orthorhombic MoCoSi [Amm2], uniaxial [001] strain of +1%; PET-OMAD-S (machine-learned potential); atomic volume: 12.1 Å³ per atom
cubic SiC7 [P-43m], (001) in-plane biaxial strain of +2.4%; r2SCAN meta-GGA; atomic volume: 7.1 Å³ per atom